Simulation summary

crystal	space group	system	method	remark	result	lab value
Co	P63/mmc	(10-10) surface, unreconstructed, terrace ending in a close pair of planes	RPBE on rescaled PBEsol geometries	not checked against measurements	work function 4.51 eV	Co (hcp, P63/mmc): work function = 5 eV
tetragonal titanium aluminide	P4/mmm	(110) surface plane, L10 structure, 16.9 Å slab, relaxed in the 1×1 cell, cut between atomic planes 1.41 Å apart, with Al outermost on one side and Ti on the other	r2SCAN	r2SCAN probably overstates the clean faces' magnetism	work function (on the side cut with Al outermost) 4.18 eV; work function (on the side cut with Ti outermost) 3.86 eV	-
cubic titanium nitride	Fm-3m	decohesion at a (100) layer of copper atoms substituting for titanium, 2.79 Cu per nm² or 1 per 4 primitive cells of the plane, neutral cell, cut between atomic planes 2.12 Å apart, with Ti and N outermost on both sides, with Cu on the relaxed surface after cleaving	r2SCAN	-	work function (of the face with Cu) 3.17 eV	-
cubic cobalt disilicide	Fm-3m	cleavage fracture along a (111) sheet of O_i defects, fluorite-type structure, 2.05 O per nm² or 1 per 4 primitive cells of the plane, neutral cell, cut between atomic planes 1.53 Å apart, with Si outermost on both sides, with O on the relaxed surface after cleaving	r2SCAN	-	work function (of the face with O) 5.60 eV	-
MoSi2	-	(3 3 -2) surface, C11b structure, unreconstructed, vicinal to (110), third lowest-energy edge termination in PBEsol at midway chemical potentials, whose least coordinated atom is Mo with 5 neighbours, with 1 fewer Si atom per period than the crystal and its terraces would have	RPBE on rescaled PBEsol geometries	not checked against measurements	work function 3.65 eV	-
pseudomorphic Zn bilayer on the Cu(100) surface	-	-	RPBE	the added element's arrangement is assumed	work function 4.21 eV	-
cubic rhodium	Fm-3m	(320) surface plane, unreconstructed, vicinal to (110)	RPBE on rescaled PBEsol geometries	not checked against measurements	work function 4.39 eV	Rh (Fm-3m): work function = 4.98 eV (thermionic)
orthorhombic titanium digermanide	Fddd	(001) surface plane, C54 structure, axes b < a < c, 17.5 Å slab, cut between atomic planes 2.19 Å apart, with Ti and Ge outermost on both sides, reconstructed in a cell of 5.04 × 8.63 Å	r2SCAN	the slab may have begun to change phase, so it may depend on the thickness	work function 4.48 eV	-